Calculated properties

According to r2SCAN meta-GGA, an O atom (bonded to 1 In, 2 Ga and 1 Zn at 1.86 to 2.22 Å) in amorphous InGaZnO_x (In/Ga/Zn molar ratio 3/2/1) (quenched structure 4, no defects) (remark: such values missed their lab check; a learned potential made the glass) has a ¹⁷O NMR quadrupolar coupling parameter C_Q of 2.53 MHz and a quadrupole asymmetry parameter η of 0.60.
At the HSE06 on r2SCAN geometries level, an O atom (bonded to 1 In, 2 Ga and 1 Zn; 3.25 Å from the defect) at an O vacancy holding one H (charge -1; as H on metal; the missing O was bonded to 3 Ga; nearest metals Ga at 1.5 Å, Ga at 2.1 Å, Ga at 2.4 Å, Ga at 3.7 Å and Ga at 3.8 Å) in amorphous InGaZnO_x (In/Ga/Zn molar ratio 1/4/1) (remark: such values missed their lab check; a learned potential made the glass; metals trap two of the electrons, and in HSE06 such forms are almost never as stable as charge +1) shows a ¹⁷O NMR quadrupolar coupling parameter C_Q of 3.20 MHz.
At the HSE06 on r2SCAN geometries level, an O atom (bonded to 2 In and 2 Zn; 3.09 Å from the defect) at an O vacancy holding two H (charge 0; as two H on metals; the missing O was bonded to 1 In and 2 Zn; nearest metals Zn at 2.0 Å, In at 2.1 Å, Zn at 2.3 Å, In at 3.4 Å and In at 3.4 Å) in amorphous In-Zn oxide (In:Zn = 2:1) (remark: such values missed their lab check; a learned potential made the glass; the sign means little, as η is near 1) shows a ¹⁷O NMR quadrupolar coupling parameter C_Q of 1.47 MHz.
According to HSE06 on r2SCAN geometries, an O atom (bonded to 3 Ga; 3.44 Å from the defect) at an O vacancy (charge 0; the missing O was bonded to 3 Ga; nearest metals Ga at 1.6 Å, Ga at 1.7 Å, Ga at 1.8 Å, Ga at 3.2 Å and Ga at 3.4 Å) in Ga2O3 in the amorphous phase (remark: such values missed their lab check; a learned potential made the glass) has a ¹⁷O NMR quadrupolar coupling parameter C_Q of 4.94 MHz.
At the HSE06 on r2SCAN geometries level, an O atom (bonded to 2 Ga and 1 Zn; 3.97 Å from the defect) at interstitial H (charge -1; as H on metal; nearest metals Ga at 1.5 Å, Ga at 2.6 Å, Ga at 2.8 Å, Ga at 3.1 Å and Zn at 3.1 Å) in amorphous Ga-Zn oxide (Ga:Zn = 2:1) (remark: such values missed their lab check; a learned potential made the glass; usually not the lowest form at this charge; includes a lasting rearrangement of the glass) shows a ¹⁷O NMR quadrupolar coupling parameter C_Q of 5.81 MHz.
According to r2SCAN meta-GGA, an O atom (bonded to 3 Ga at 1.87 to 1.94 Å) in amorphous Ga-Zn oxide (Ga:Zn = 5:1) (defect-free, quenched sample 6) (remark: such values missed their lab check; a learned potential made the glass) has a ¹⁷O NMR quadrupolar coupling parameter C_Q of 6.01 MHz and a quadrupole asymmetry parameter η of 0.37.
According to HSE06 on r2SCAN geometries, an O atom (bonded to 4 In; 3.32 Å from the defect) at an O vacancy holding one H (charge +1; as H on metal; the missing O was bonded to 3 In; nearest metals In at 2.0 Å, In at 2.0 Å, In at 2.2 Å, Zn at 3.3 Å and In at 3.6 Å) in In-Zn-O in the amorphous phase (In:Zn at. ratio 5:1) (remark: such values missed their lab check; a learned potential made the glass) has a ¹⁷O NMR quadrupolar coupling parameter C_Q of 3.12 MHz.
According to HSE06 on r2SCAN geometries, an O atom (bonded to 1 Ga and 3 Zn; 3.26 Å from the defect) at an O vacancy with one H 3.6 Å away (charge -1; as H on metal; the missing O was bonded to 2 In and 1 Zn; the metals nearest to the vacant site are Zn at 1.4 Å, Ga at 1.5 Å, In at 2.4 Å, Zn at 2.9 Å and Zn at 3.5 Å) in amorphous InGaZnO4 quenched at 3 K/ps (remark: such values missed their lab check; a learned potential made the glass; metals trap two of the electrons, and in HSE06 such forms are almost never as stable as charge +1; the sign means little, as η is near 1) has a ¹⁷O NMR quadrupolar coupling parameter C_Q of -2.66 MHz.
At the HSE06 on r2SCAN geometries level, an O atom (bonded to 2 Ga at 1.84 to 1.87 Å) in amorphous InGaZnO_x (In/Ga/Zn molar ratio 2/3/1) (quenched structure 5, no defects) (remark: such values missed their lab check; a learned potential made the glass) shows a ¹⁷O NMR quadrupolar coupling parameter C_Q of 5.50 MHz.